First-principles data

[HSE06] monoclinic HfO2 in P21/c, Ta on Hf's site next to Y on Hf's site, in its lowest form at each charge (remark: not checked against measurements): change in formation energy at a hydrostatic volume change of -1.5% (charge 0) = 58 meV, change in formation energy at a hydrostatic volume change of +1.5% (charge 0) = -65 meV, change in formation energy at -2% biaxial strain in the (001) plane (charge 0) = 88 meV, change in formation energy at +2% biaxial strain in the (001) plane (charge 0) = -109 meV, change in formation energy at -1% strain under uniaxial stress along [100] (charge 0) = 18 meV, change in formation energy at +1% strain under uniaxial stress along [100] (charge 0) = -21 meV